Simulation summary

formula  symmetry  system  method  remark  result
GaAlAs₂ in the P-4m2 structure with 6.25% substitution of Ga by Si (6.8×10²⁰ cm⁻³)  -  ordered-alloy model without spin-orbit coupling, periodic arrangement of neutral dopant atoms, undoped bulk r2SCAN cell dimensions  TASK on r2SCAN geometries  not checked against measurements  zone-folding-corrected Fermi velocity ratio v_F(doped)/v_F(undoped band) 0.97; spectral weight of the band crossing E_F after unfolding 87 %; proportion of the band's wavefunction weight on Si sites at E = E_F 8.3 %; projected weight of the undoped band on the atom to be replaced, at the Fermi surface 3.2 %
bare hexagonal La2O3(0001)  -  recoil ejection of O from the surface, O knocked outward at 0° to the surface normal, no atom higher, 3 O-La bonds to the substrate, 1.20 nm² supercell at 0 K  r2SCAN molecular dynamics  not checked against measurements  critical recoil energy 10.1 eV; threshold recoil energy divided by the unrelaxed removal energy 1.04
the reaction CH3CH(CH3)OH* → CH3CH(CH3)O* + H* on Rh(111) precovered with 3.0 CH2CHCH2 per nm²  -  1.01 nm² cell  harmonic transition-state theory on rev-vdW-DF2  this method missed its lab check on clean surfaces' barriers; may be too fast, as any rise to the separated fragments isn't counted  log10 of the rate constant of the forward reaction in s⁻¹ at 200 °C 6.1; log10 of the rate constant of the forward reaction in s⁻¹ at 300 °C 7.1; log10 of the rate constant of the forward reaction in s⁻¹ at 400 °C 7.8
near-interface V_Ga at HfO₂/GaN(0001)  -  depth 6.1 Å in GaN, interface 1 = Ga-polar (0001) GaN meeting HfO₂, 4 N nearest neighbours  HSE06  one site in one model; a metastable level; the defect moves or rebonds away from this site; a broken-symmetry spin state; this method missed its lab check  E_t − E_v (+2/+1), GaN 1.24 eV; (+2/+1) charge transition level below the CBM of GaN 1.97 eV; thermodynamic transition level ε(+2/+1) relative to the valence band maximum of amorphous HfO₂ 2.36 eV; E_C − E_t (+2/+1, a-HfO₂) 3.19 eV
bare Al(111) substrate  -  ordered monolayer of the phosphonic acid C6H7O3P (R-PO(OH)2 → RPO3H* + ½ H2, R = phenyl), molecules packed at 4.15 per nm², 2 to a cell  BEEF-vdW on rev-vdW-DF2 geometries  not checked against measurements; a thicker slab binds a little more weakly  average reaction energy per adsorbate (uncoated surface and gas as reference, negative = favourable) -2.42 eV
water-solvated [Ta(C₆H₆NO₆)(OH)₂(H₂O)] complex  -  pentagonal bipyramidal, singlet, ligand bound by 1 amine N and 3 carboxyl O; ligand, in any protonation state: nitrilotriacetate  B3LYP-D4/C-PCM with no outer waters  -  minimum Ta–O_carboxyl bond distance 2.031 Å; max r(Ta–O) for bound carboxyl O 2.117 Å; r(Ta–N_amine) 2.404 Å; minimum tantalum–oxygen bond length to an OH ligand 1.890 Å; greatest tantalum–oxygen distance to coordinated OH⁻ 1.954 Å; Ta–O distance to the aqua ligand 2.199 Å
adsorbate-free Cu(111)  -  C atom (bonded to 3 H and C; one of 4 alike) of intact adsorbed SiH2(NEt2)2, θ = 0.67 nm⁻²  RPBE ΔSCF on r2SCAN+rVV10 geometries  not checked against measurements; the hole is probably overscreened in this small cell; a charge-transfer final state, so the main line may lie higher  core-level C 1s binding-energy shift (relative to C bonded to 3 H and C in gaseous SiH2(NEt2)2, after adding the adsorbate-free surface's work function) -0.09 eV
adsorbed SiH₃N(CH₃)₂ splitting into adsorbed N(CH₃)₂ and adsorbed SiH₃ on the Si-terminated (111) facet of CoSi₂, precovered with 1.8 PF₃ nm⁻²  -  surface cell area 1.12 nm²  harmonic transition-state theory on r2SCAN+rVV10//rev-vdW-DF2  the same calculation in rev-vdW-DF2 missed its lab check on clean surfaces' barriers; a lower path may have been missed; any barrier to entering the layer is left out; may be too fast, as any rise to the separated fragments isn't counted  log10(s_r) at 300 °C, with s_r the reactive sticking coefficient without blocking by the layer -1.5
gaseous Cr(C13H14)(CO)3 (C13H14 has SMILES C=CCC1=C(C)Cc2ccccc21)  -  corresponding to the crystal of space group P21/c with a primitive cell of 4 formula units  rev-vdW-DF2  -  permanent electric dipole moment (μ) 6.41 D; average chromium–carbon bond length 2.089 Å
a-In-Ga-O (cation ratio In:Ga = 1:2)  -  O atom (bonded to 3 In and 1 Ga; 3.68 Å from the defect) at interstitial H (charge +1; as a hydroxyl; nearest metals Ga at 2.4 Å, In at 2.6 Å, In at 2.7 Å, In at 3.0 Å and Ga at 3.1 Å)  LAK on r2SCAN geometries  such values missed their lab check; a learned potential made the glass  ¹⁷O quadrupolar coupling constant C_Q 2.13 MHz
aqueous conversion of [Cu(C6H18N4)(H2O)]²⁺ (square pyramidal, doublet, ligand bound by 4 amine N) to [Cu(C6H18N4)]²⁺ (square planar, doublet, ligand bound by 4 amine N)  -  balanced by liquid water; ligand, in any protonation state: triethylenetetramine  LC-ωPBE-D3(BJ)/SMD//B3LYP-D4 with no outer waters  not checked against measurements  ΔG° at 25 °C 1.5 kJ mol⁻¹
TiF₄ on Si-terminated C54 TiSi₂(111) with 10.3 preadsorbed Cl atoms per nm²  -  surface cell area 1.36 nm²  rev-vdW-DF2  the surface itself rearranges; the layer rearranges into a lower form than its reference; may include a further rebuilding of the surface  length of the longest Ti-F bond within the adsorbed species 1.77 Å
single Mo adatom on a coherently strained Ru bilayer on a substrate of Pt(111)  -  -  r2SCAN+rVV10  not checked against measurements; the program warned about an electronic state; the added element's arrangement is assumed  lowest hopping diffusion barrier 0.657 eV
ordered Mg₀.₂₅Zn₀.₇₅Se  No. 215  Ge-for-Mg substitution, ordered alloy  HSE06  a charge may not be stable  zero-phonon energy for electron capture at a centre of charge +2 1.32 eV; lattice reorganization energy λ (e⁻ capture, initial q = +2) 0.64 eV; average phonon energy for electron capture in charge state +2 24 meV; lower bound on the HR factor for electron capture at charge +2 26.3; configuration-coordinate crossing-point barrier for electron capture by the +2 charge state 0.18 eV; peak photon energy emitted if electron capture by the +2 charge state is radiative 0.68 eV
bare GaAs (110) substrate  -  surface As atom (bonded to 3 Ga and As; 0.2 Å below the adsorbate-free surface's top heavy atom) beside reacted N2O (split into N2 (with no bond to the surface) and O (on Ga)), θ = 0.74 nm⁻²  r2SCAN ΔSCF on r2SCAN+rVV10 geometries  its lab check passed, but had no case like this; other products may be lower  E_B(As 3d5/2) − E_B(substrate As 3d5/2) 0.50 eV; As 3d5/2 initial-state shift vs. the substrate line 0.54 eV; final-state contribution to the As 3d5/2 core-level shift relative to the substrate peak -0.04 eV
Bi₃SbTe₆  No. 166  B interstitial, ordered alloy  G0W0 from r2SCAN + r2SCAN+rVV10 relaxation energies  a lower state may be missing; spin-orbit coupling matters here, and is left out; not converged with the cell's size; not checked against measurements  (+3/+1) CTL above the VBM 0.33 eV
reaction Al(N(CH3)2)3* → Al(N(CH3)2)2* + N(CH3)2* on Al/Ni-terminated NiAl(110) precovered with 4.3 N(CH3)2 per nm²  -  surface cell area 1.64 nm²  RPBE//rev-vdW-DF2  the barrier may be far too high, as the path may not begin at the reactant's lowest pose; the saddle has no imaginary mode on a rigid slab; the layer rearranges into a higher form than its reference, and a lower one may exist; the search may have missed a lower arrangement of the layer  TS energy vs. gas-phase reactant 5.92 eV
a-In-Zn-O (cation ratio In:Zn = 1:1)  -  O atom (bonded to 1 In and 3 Zn at 1.96 to 2.13 Å), quenched structure 6, no defects  HSE06 on r2SCAN geometries  such values missed their lab check; a learned potential made the glass; the sign means little, as η is near 1  ¹⁷O quadrupolar coupling constant C_Q -2.26 MHz
distorted cubic TaN(100) without adsorbates  -  surface Ta atom (bonded to 5 N and H, and to C of the adsorbate; 0.6 Å below the adsorbate-free surface's top heavy atom; one of 2 alike) beside intact adsorbed AlEt3, θ = 0.65 nm⁻²  RPBE ΔSCF on r2SCAN+rVV10 geometries  its lab check passed, but had no case like this; the thin slab distorts; the surface is metastable, as it has a lower form; the slab is probably too thin, so it may be 0.4 eV off  E_B(Ta 4f7/2) − E_B(substrate Ta 4f7/2) -0.17 eV
hydroxyl-covered β-Ga₂O₃(010) slab with 5.8 terminal and 5.8 bridging OH per nm² of surface  -  Ga atom (in C4H10GaO3; bonded to 2 C, and to 2 O of the surface) of the adsorbed product of the step O-GaEt2* + O3 → O-GaEt(CH2CH2-OOOH)* (earlier: GaEt3 binds at O-H and loses Et as C2H6), θ = 0.73 nm⁻²  HSE06 ΔSCF on r2SCAN+rVV10 geometries  its lab check passed, but had no case like this; its calibration, in a metal, may not carry over; the product may have lower forms  Ga 2p3/2 core-level binding energy (CLBE, from the surface's pre-adsorption vacuum level, aligned to one measured peak) 1122.12 eV
AlRu  No. 221  vacancy-assisted K migration, substituting for Al, as a complex with a vacant Al site  r²SCAN  not checked against measurements; a structure wasn't relaxed in its final electronic state; a lower path may be missing; activation energies built on it missed their lab check  migration barrier in all three dimensions 3.53 eV; maximum saddle-point energy of the dopant-moving jumps, with the lowest dopant–vacancy pair as zero 3.53 eV
reaction NiCp(NO)* + H* → Ni(NO)* + CpH* on Ni(111)  -  -  optB88-vdW//rev-vdW-DF2  this method puts whole depositions too far uphill; a ligand is bound by another atom than usual  reaction energy with each species adsorbed separately 0.57 eV
bare, unpassivated amorphous Al₂O₃  -  surface Al atom (bonded to 3 O, and to Cl of the adsorbate; 0.1 Å below the adsorbate-free surface's top heavy atom) beside reacted SiH2Cl2 (split into ClH2Si (on O) and Cl (on Al)), θ = 0.90 nm⁻²  HSE06 ΔSCF on r2SCAN+rVV10 geometries  its lab check passed, but had no case like this; one small patch, and a learned potential made the glass; other products may be lower  E_B(Al 2p3/2) − E_B(substrate Al 2p3/2) -0.09 eV
bare GaN (101̄0) substrate  -  Cl atom (bonded to Si, and to Ga of the surface) of intact adsorbed SiMe3Cl, θ = 1.01 nm⁻²  PBEsol ΔSCF on r2SCAN+rVV10 geometries  its lab check passed, but had no case like this; at best metastable, as a reacted form is lower  Cl 2p3/2 core-level binding energy (CLBE, from the surface's pre-adsorption vacuum level, aligned to one measured peak) 205.34 eV